Compound; Space group; Case; Theory; Remark; Workfunction [eV]
(110)-oriented cubic MoMnAs surface; F4̄3m, #216; 9.9 Å thick layer; DFT (r2SCAN); doubtful; 4.35